According to r2SCAN with HSE06 band edges + a polaron self-interaction correction, Er on Hf's site in HfZrO4 in P21 (an ordered alloy, in the growth that favours it most, with chemical potentials relative to the elements of -8.1 eV for Er and -9.21 eV for Hf) (remark: the guest's 4f shell is frozen; not checked against measurements) has a formation energy with Fermi level at valence band top (charge 0) of 1.69 eV.
At the HSE06 level, Ag on Y's site in rhombohedral YOF in R-3m (with the pure elements as reservoirs) (remark: a lower state may be missing; a hybrid suits this metal reservoir poorly; not checked against measurements) shows a formation energy with Fermi level at valence band top (charge -4) of 28.82 eV.
According to r2SCAN with HSE06 band edges, K on the Hf site in hafnon (HfSiO4) (at the chemical-potential limit giving the lowest formation energy, Δμ(K) = -2.91 eV, Δμ(Hf) = -9.21 eV (elemental references)) (remark: not checked against measurements) has a formation energy with Fermi level at valence band top (charge +1) of 9.73 eV, a formation energy with Fermi level at valence band top (charge -1) of 11.18 eV, a formation energy with Fermi level at valence band top (charge -3) of 13.70 eV and a formation energy with Fermi level in mid gap of 2.83 eV.
At the HSE06 level, Ge on the In site in Al3InAs4 in P-43m (ordered alloy, elemental reference states for all atomic chemical potentials) (remark: not converged with the cell's size; a lower state may be missing; not checked against measurements) shows a formation energy with Fermi level at valence band top (charge 0) of 1.59 eV.
At the r2SCAN with HSE06 band edges level, Zn on Ga's site in Ga7AlAs8 in F-43m (an ordered alloy, on the 24g site with 4 As neighbours at a mean 2.46 Å, in the growth that favours it most, with chemical potentials relative to the elements of -0.22 eV for Zn and -0.68 eV for Ga) (remark: not checked against measurements) shows a formation energy with Fermi level at valence band top (charge -1) of 0.60 eV and a formation energy with Fermi level in mid gap of -0.14 eV.
At the r2SCAN with HSE06 band edges level, Rh on Zn's site in zinc-blende ZnS in F-43m (in the growth that favours it most, with chemical potentials relative to the elements of -0.25 eV for Rh and -1.07 eV for Zn) (remark: not checked against measurements) shows a formation energy with Fermi level at valence band top (charge +2) of 0.79 eV, a formation energy with Fermi level at valence band top (charge +1) of 1.00 eV, a formation energy with Fermi level at valence band top (charge 0) of 1.72 eV, a formation energy with Fermi level at valence band top (charge -1) of 4.12 eV, a formation energy with Fermi level at valence band top (charge -2) of 7.62 eV and a formation energy with Fermi level at valence band top (charge -3) of 11.34 eV.
According to r2SCAN+rVV10 with HSE06 band edges, C on the Se site in rock-salt PbSe in Fm-3m (at the chemical-potential limit giving the lowest formation energy, Δμ(C) = 0 eV, Δμ(Se) = -1.33 eV (elemental references)) (remark: not checked against measurements) has a formation energy with Fermi level at valence band top (charge -2) of 4.86 eV and a formation energy with Fermi level in mid gap of 4.14 eV.
At the r2SCAN+rVV10 with HSE06 band edges level, Ni on the Cd site in CdMg3Te4 in P-43m (ordered alloy, under the most favorable growth conditions for the defect, Δμ_Ni = -0.01 eV and Δμ_Cd = -0.63 eV relative to the elemental phases) (remark: not checked against measurements) shows a formation energy with Fermi level at valence band top (charge +1) of 0.67 eV, a formation energy with Fermi level at valence band top (charge 0) of 0.99 eV, a formation energy with Fermi level at valence band top (charge -1) of 2.83 eV, a formation energy with Fermi level at valence band top (charge -2) of 6.11 eV and a formation energy with Fermi level in mid gap of 0.99 eV.
According to r2SCAN+rVV10 with HSE06 band edges, Pb on the Ge site in orthorhombic GeSe (at the chemical-potential limit giving the lowest formation energy, Δμ(Pb) = -0.95 eV, Δμ(Ge) = 0 eV (elemental references)) (remark: not checked against measurements) has a formation energy with Fermi level at valence band top (charge 0) of 0.21 eV and a formation energy with Fermi level in mid gap of 0.21 eV.
According to r2SCAN with HSE06 band edges, Pd on the Ga site in Al3GaP4 in P-43m (ordered alloy, under the most favorable growth conditions for the defect, Δμ_Pd = -0.74 eV and Δμ_Ga = -0.68 eV relative to the elemental phases) (remark: the defect may not keep this charge in a larger cell; not checked against measurements) has a formation energy with Fermi level at valence band top (charge +3) of 2.50 eV.
According to r2SCAN with HSE06 band edges, Re on the Zn site in ZnMgO2 in Pmc2_1 (ordered alloy, under the most favorable growth conditions for the defect, Δμ_Re = 0 eV and Δμ_Zn = -0.82 eV relative to the elemental phases) (remark: the host itself is unstable; the chemical potentials are unsure; not checked against measurements) has a formation energy with Fermi level at valence band top (charge +2) of -2.03 eV, a formation energy with Fermi level at valence band top (charge +1) of 1.07 eV, a formation energy with Fermi level at valence band top (charge 0) of 4.21 eV and a formation energy with Fermi level at valence band top (charge -1) of 8.28 eV.
According to r2SCAN with HSE06 band edges, W in an interstitial position in AlGa3P4 in P-43m (ordered alloy, at the chemical-potential limit that minimizes the defect formation energy, μ_W = 0 eV referenced to the element) (remark: a lower state may be missing; the defect may not keep this charge in a larger cell; an unsure finite-size correction; not checked against measurements) has a formation energy with Fermi level at valence band top (charge +4) of 3.95 eV.
According to r2SCAN with HSE06 band edges, Sr on the Mg site in Zn3MgSe4 in P-43m (ordered alloy, under the most favorable growth conditions for the defect, Δμ_Sr = -3.01 eV and Δμ_Mg = -1.24 eV relative to the elemental phases) (remark: not converged with the cell's size; not checked against measurements) has a formation energy with Fermi level at valence band top (charge +2) of 1.71 eV, a formation energy with Fermi level at valence band top (charge +1) of 1.59 eV, a formation energy with Fermi level at valence band top (charge 0) of 1.65 eV and a formation energy with Fermi level in mid gap of 1.65 eV.
According to r2SCAN+rVV10 with HSE06 band edges, Li on the Al site in AlGaSb2 in P-4m2 (ordered alloy, under the most favorable growth conditions for the defect, Δμ_Li = -1.01 eV and Δμ_Al = -0.48 eV relative to the elemental phases) (remark: not checked against measurements) has a formation energy with Fermi level at valence band top (charge -2) of 2.33 eV and a formation energy with Fermi level in mid gap of 1.23 eV.
At the r2SCAN with HSE06 band edges level, interstitial Ag in cubic Sc2O3 in Ia-3 (in the growth that favours it most, with chemical potentials relative to the elements of 0 eV for Ag) (remark: a lower state may be missing; not checked against measurements) shows a formation energy with Fermi level at valence band top (charge +2) of 0.45 eV, a formation energy with Fermi level at valence band top (charge +1) of 1.62 eV, a formation energy with Fermi level at valence band top (charge 0) of 6.37 eV and a formation energy with Fermi level in mid gap of 4.47 eV.
At the r2SCAN with HSE06 band edges level, Pb on the Al site in normal spinel Al2MgO4 (at the chemical-potential limit giving the lowest formation energy, Δμ(Pb) = -1.39 eV, Δμ(Al) = -6.77 eV (elemental references)) (remark: not checked against measurements) shows a formation energy with Fermi level at valence band top (charge +1) of -0.65 eV, a formation energy with Fermi level at valence band top (charge 0) of 3.32 eV, a formation energy with Fermi level at valence band top (charge -1) of 7.37 eV, a formation energy with Fermi level at valence band top (charge -2) of 14.60 eV and a formation energy with Fermi level in mid gap of 2.94 eV.
At the r2SCAN+rVV10 with HSE06 band edges level, Si on the S site in Ge4Se3S in P-1 (ordered alloy, under the most favorable growth conditions for the defect, Δμ_Si = -1.06 eV and Δμ_S = -0.6 eV relative to the elemental phases) (remark: not checked against measurements) shows a formation energy with Fermi level at valence band top (charge +4) of 3.01 eV, a formation energy with Fermi level at valence band top (charge +2) of 2.80 eV, a formation energy with Fermi level at valence band top (charge +1) of 3.10 eV, a formation energy with Fermi level at valence band top (charge 0) of 3.21 eV, a formation energy with Fermi level at valence band top (charge -1) of 3.81 eV and a formation energy with Fermi level at valence band top (charge -2) of 4.25 eV.